Computed values

ordered ScGa0.5Al0.5O3 (space group Cm, #8) (+0.75% [100] uniaxial strain) was studied in SevenNet-0 (machine-learned potential), where its elastic strain energy equals 0.268 meV/atom and its applied uniaxial stress (σ > 0 for tension) equals 1.018 GPa.
Ga3AlN3P (space group P3m1) (+4.5% shear strain between [0001] and [1-100]) was studied in PET-MAD-S 1.6 (machine-learned potential), where its elastic strain energy equals 5.393 meV/atom and its σ_shear equals 2.827 GPa.
WVO4 (space group Cmmm, #65) (+1% axial strain along [010] at fixed cross-section) was studied in PET-OMat-S (machine-learned potential) (remark: doubtful: it relaxed to a cell whose proportions differ from the given one's by over 8%), where its elastic strain energy equals 1.299 meV/atom and its applied uniaxial stress (σ > 0 for tension) equals 3.577 GPa.
Within PET-OMat-S (machine-learned potential), β-Ge3N4 (space group P63/m) (+2.4% biaxial strain in the (0001) plane) is found to have an elastic strain energy of 17.15 meV/atom and an average of the two in-plane principal stresses (tension taken as positive) of 8.700 GPa.
Hf2ZrSe6 (space group P-3m1, #164) (biaxially strained by -3% in the (0001) plane) was studied in PET-OMAD-S+D3(BJ) (machine-learned potential), where its elastic strain energy equals 15.65 meV/atom and its average of the two in-plane principal stresses (tension taken as positive) equals -3.821 GPa.
Within PBE, ordered GaAs0.5Sb0.5 (space group P3m1, #156) (biaxially strained by +1% in the (0001) plane) is found to have an elastic strain energy of 1.955 meV/atom and an average of the two in-plane principal stresses (tension taken as positive) of 1.166 GPa.
ordered GaP0.5As0.5 (space group P-4m2, #115) (biaxially strained by -0.5% in the (100) plane) was studied in GFN1-xTB (tight binding), where its elastic strain energy equals 0.412 meV/atom and its average of the two in-plane principal stresses (tension taken as positive) equals -0.595 GPa.
Within PBE, Rb2NiTe2 (space group Immm, #71) (+2% [010] uniaxial strain) is found to have an elastic strain energy of 1.167 meV/atom and an applied uniaxial stress (σ > 0 for tension) of 0.536 GPa.
Within PBE+D3(BJ), Ag2PbSnSe4 (space group I-4) (+2.25% shear strain between [110] and [001]) is found to have an elastic strain energy of -1.751 meV/atom and a σ_shear of -0.367 GPa.
LuAP (LuAlO3) (space group Imma, #74) (+1.5% shear deformation between [100] and [010]) was studied in PET-OMat-S (machine-learned potential), where its elastic strain energy equals 0.742 meV/atom and its σ_shear equals 1.552 GPa.
Within SevenNet-l3i5 (machine-learned potential), Ta2TiCo9 (space group P-3m1, #164) (+2.4% axial strain along [0001] at fixed cross-section) is found to have an elastic strain energy of 6.687 meV/atom and an applied uniaxial stress (σ > 0 for tension) of 7.110 GPa.
wurtzite beryllium oxide (space group P6_3mc, #186) (+3% axial strain along [0001] at fixed cross-section) was studied in SevenNet-l3i5 (machine-learned potential), where its elastic strain energy equals 8.717 meV/atom and its applied uniaxial stress (σ > 0 for tension) equals 12.96 GPa.
HfZr2N3 (space group I4/mmm) (+1% biaxial strain in the (100) plane) was studied in PET-MAD-S 1.6 (machine-learned potential), where its elastic strain energy equals 3.085 meV/atom and its average of the two in-plane principal stresses (tension taken as positive) equals 4.058 GPa.
Within PET-MAD-S 1.6 (machine-learned potential), Al2PAs (space group P-4m2) (+4.5% shear strain between [001] and [110]) is found to have an elastic strain energy of 7.533 meV/atom and a σ_shear of 2.550 GPa.
La4Ti3O12 (space group R-3, #148) (biaxially strained by -2.25% in the (0001) plane) was studied in CHGNet 0.3.0+D3(BJ) (machine-learned potential), where its elastic strain energy equals 10.95 meV/atom and its average of the two in-plane principal stresses (tension taken as positive) equals -6.507 GPa.
A sheet of BiSb3Se2Te4 (+1.6% uniaxial strain in its plane, at right angles to a shortest lattice vector) was studied in PET-OMAD-S (machine-learned potential), where its elastic strain energy equals 1.103 meV/atom and its σ_2D (uniaxial, tensile positive) equals 0.721 N/m.
Mn3Fe9Co4 (space group Pmmm, #47) (-1.5% [001] uniaxial strain) was studied in MEAM (force field), where its elastic strain energy equals 0.935 meV/atom and its applied uniaxial stress (σ > 0 for tension) equals -1.721 GPa.
Ta2NbN3 (space group P-6, #174) (biaxially strained by -1% in the (10-10) plane) was studied in PET-OMAD-S (machine-learned potential), where its elastic strain energy equals 3.997 meV/atom and its average of the two in-plane principal stresses (tension taken as positive) equals -5.695 GPa.
hexagonal close-packed iridium (biaxially strained by +2% in the (0001) plane) was studied in MEAM (force field), where its elastic strain energy equals 27.38 meV/atom and its average of the two in-plane principal stresses (tension taken as positive) equals 14.66 GPa.
ordered Mg0.5Cd0.5PbO2 (space group Pm, #6) (+5.4% shear deformation between [001] and [010]) was studied in MACE-MPA-0+D3(BJ) (machine-learned potential), where its elastic strain energy equals 0.753 meV/atom and its σ_shear equals 0.258 GPa.
Within MACE-MPA-0 (machine-learned potential), ordered NbAs0.25P0.75 (space group Cm, #8) (+3% biaxial strain parallel to (001), zero out-of-plane strain) is found to have an elastic strain energy of 34.18 meV/atom and an average of the two in-plane principal stresses (tension taken as positive) of 10.26 GPa.
Within GFN1-xTB (tight binding), ordered Ga0.8Al0.2P0.4As0.6 (space group R3m, #160) (biaxially strained by +0.5% in the (0001) plane) is found to have an elastic strain energy of 0.484 meV/atom and an average of the two in-plane principal stresses (tension taken as positive) of 0.652 GPa.
tetragonal perovskite barium titanate (biaxially strained by -2% in the (001) plane) was studied in CHGNet 0.3.0+D3(BJ) (machine-learned potential), where its elastic strain energy equals 8.768 meV/atom and its average of the two in-plane principal stresses (tension taken as positive) equals -5.362 GPa.
Within PET-OMat-S (machine-learned potential), Nb2W3C2N3 (space group Pm) (+2% biaxial strain in the (010) plane) is found to have an elastic strain energy of 20.19 meV/atom and an average of the two in-plane principal stresses (tension taken as positive) of 14.39 GPa.
Within MACE-MPA-0 (machine-learned potential), Ti2NbTa2C5 (space group R3m, #160) (-3% axial strain along [0001] at fixed cross-section) is found to have an elastic strain energy of 17.93 meV/atom and an applied uniaxial stress (σ > 0 for tension) of -18.07 GPa.
Within CHGNet 0.3.0 (machine-learned potential), ordered Hf0.25Zr0.25Ti0.5O2 (space group C222, #21) (biaxially strained by -1% in the (100) plane) is found to have an elastic strain energy of 1.207 meV/atom and an average of the two in-plane principal stresses (tension taken as positive) of -1.448 GPa.
Within PBEsol, Si2GeN4 (space group P1, #1) (+0.5% [010] uniaxial strain) is found to have an elastic strain energy of 0.240 meV/atom and an applied uniaxial stress (σ > 0 for tension) of 1.425 GPa.
A-lanthanum oxide (biaxially strained by -1% in the (0001) plane) was studied in PET-MAD-S 1.6+D3(BJ) (machine-learned potential), where its elastic strain energy equals 2.314 meV/atom and its average of the two in-plane principal stresses (tension taken as positive) equals -2.381 GPa.
TiTa2NbC4 (space group Cm) (+3% biaxial strain in the (010) plane) was studied in SevenNet-l3i5 (machine-learned potential), where its elastic strain energy equals 33.21 meV/atom and its average of the two in-plane principal stresses (tension taken as positive) equals 15.46 GPa.
YSc2InN4 (space group P2/m, #10) (biaxially strained by +3.6% in the (001) plane) was studied in PET-OMAD-S (machine-learned potential), where its elastic strain energy equals 36.28 meV/atom and its average of the two in-plane principal stresses (tension taken as positive) equals 12.65 GPa.
Within SevenNet-0 (machine-learned potential), InGa5As3Sb3 (space group Cm, #8) (+2.25% shear deformation between [100] and [010]) is found to have an elastic strain energy of 0.739 meV/atom and a σ_shear of 0.379 GPa.
Within PET-OMat-S (machine-learned potential), sulfur (S) (space group Pm-3m, #221) (+1% [111] uniaxial strain) is found to have an elastic strain energy of 0.280 meV/atom and an applied uniaxial stress (σ > 0 for tension) of 0.530 GPa.